DFT results

compound; system; method; remark; quadrupole coupling C_Q of ¹¹⁵In [MHz]
amorphous InGaZnO4; In atom (bonded to 5 O at 2.09 to 2.24 Å), pristine structure from quench run 7; r2SCAN with semicore states; "such values missed their lab check, which had only other elements; a learned potential made the glass"; -173